When ThSnSb in P4/nmm is calculated with PBEsol with the coupling to phonons, the electronic heat capacity coefficient γel is 6.76 mJ/(mol K²).
We ran G0W0 from r2SCAN on GeB5O7F3 in Cc and found that its minimum direct band gap Eg (G0W0 on r2SCAN) is 8.83 eV and its energy difference between the lowest direct and fundamental quasiparticle gaps (G₀W₀, r²SCAN starting point) is 0.14 eV.
When Sc2Li4Si2O9 in #1 is calculated with DFT-r2SCAN, the ΔEf is -2.9 eV per atom.
When WLiH4 in #141 is calculated with DFT-r2SCAN, the volume is 7 Å^3/atom.
When MgSnN2 in Pmc21 is calculated with r2SCAN+rVV10, the volume is 14 Å^3/atom.
When ZnNaP in #187 is calculated with DFT-r2SCAN, the theoretical direct gap Eg^dir is 1.34 eV.
When SrMg2Ag3 in Cmmm is calculated with DFT-r2SCAN, the ρ is 5.56 g/cm^3 and the electronic DOS g(EF) is 0.464 per eV per atom.
When LaPd3Al2 in P6/mmm is calculated with DFT-r2SCAN, the volume is 18 Å^3/atom.